Compound	Space group	System	Theory	Remark	Result
NbMnGe	P-62m	-	DFT (r2SCAN)	-	avg. on-site spring constant k of Nb 168 N/m; avg. on-site spring constant k of Mn 152 N/m; avg. on-site spring constant k of Ge 203 N/m
MnKPO3F3	P21/c	evaluated at temperature T = 300 K	r2SCAN+U	-	50% thermal conductivity accumulation frequency 53 cm⁻¹; 90% thermal conductivity accumulation frequency 333 cm⁻¹
BaGeF6	R-3m	-	DFT (r2SCAN)	-	K 60 GPa
Al2O3	C2/m	at 300 K	DFT (r2SCAN)	-	cubic force at classical thermal amplitudes (% of harmonic) 12; percentage share of four-phonon interactions in the scattering of heat-conducting phonons 13; 100 × κC/(κP + κC) 5
DySb	Fm-3m	-	r2SCAN + spin-orbit coupling	The undoped crystal's own electrons and holes change the coefficient by 10 μV/K or more up to 10²¹ per cm³ at 300 K, up to 10²¹ at 600 K and up to 10²¹ at 900 K, and the second set's often at heavier doping and lower temperature too. Those values, of which some even have their sign reversed, hang on the overlap, and on giving electrons and holes the same relaxation time. r2SCAN can close a real gap. In the DFT code and without spin-orbit coupling, HSE06 gives these bands no gap	ni(300 K) 4.8e+20 cm⁻³; ni(600 K) 5e+20 cm⁻³; ni(900 K) 5.3e+20 cm⁻³
AgSCN	C2/c	electrons in the conduction band	r2SCAN + spin-orbit coupling	-	highest power factor normalised by the relaxation time at 300 K 7.0 ×10¹⁰ W/(m K² s); highest power factor normalised by the relaxation time at 600 K 21 ×10¹⁰ W/(m K² s); highest power factor normalised by the relaxation time at 900 K 36 ×10¹⁰ W/(m K² s)
CaB6	Pm-3m	p-type conduction	HSE06 + spin-orbit coupling	-	thermoelectric power (TEP) at 600 K with doping of 1e+18 per cubic centimetre 164 μV K⁻¹; thermoelectric power (TEP) at 600 K with doping of 1e+19 per cubic centimetre 359 μV K⁻¹; thermoelectric power (TEP) at 600 K with doping of 1e+20 per cubic centimetre 192 μV K⁻¹; thermoelectric power (TEP) at 600 K with doping of 1e+21 per cubic centimetre 69 μV K⁻¹
Ni(NO3)2·2H2O	P21/c	-	r2SCAN+U+rVV10	-	net magnetization 0.1 μB per atom
InSbSe4	P2/m	electrons	HSE06 + spin-orbit coupling	-	thermoelectric power (TEP) at 900 K with doping of 1e+18 per cubic centimetre -37 μV K⁻¹; thermoelectric power (TEP) at 900 K with doping of 1e+19 per cubic centimetre -50 μV K⁻¹; thermoelectric power (TEP) at 900 K with doping of 1e+20 per cubic centimetre -122 μV K⁻¹
CaAsP2	P-1	at 600 K	DFT (r2SCAN)	-	lattice thermal conductivity (kL) 2.0 W m⁻¹ K⁻¹; isotopically pure κph 2.0 W m⁻¹ K⁻¹; lattice thermal conductivity including grain-boundary scattering (100 nm grains) 1.6 W m⁻¹ K⁻¹; lattice thermal diffusivity (D_lat) 1.1 mm²/s; CV per unit volume 1.89 MJ/(m³ K); heat-capacity-weighted anharmonic phonon linewidth as a percentage of frequency 3.2
Ag2TeS	Cmc21	holes	HSE06 + spin-orbit coupling	-	thermoelectric power (TEP) at 900 K with doping of 1e+18 per cubic centimetre -54 μV K⁻¹; thermoelectric power (TEP) at 900 K with doping of 1e+19 per cubic centimetre -48 μV K⁻¹; thermoelectric power (TEP) at 900 K with doping of 1e+20 per cubic centimetre 15 μV K⁻¹; thermoelectric power (TEP) at 900 K with doping of 1e+21 per cubic centimetre 49 μV K⁻¹
Ti3NiZnMgO9	P3	-	r2SCAN+U and HSE06	signs depend on the cell's orientation	piezoelectric strain tensor component d11 -0.8 pC/N; piezoelectric strain tensor component d14 -0.6 pC/N; piezoelectric strain tensor component d15 -1.5 pC/N; piezoelectric strain tensor component d22 0.1 pC/N; piezoelectric strain tensor component d31 -0.3 pC/N; piezoelectric strain tensor component d33 0.4 pC/N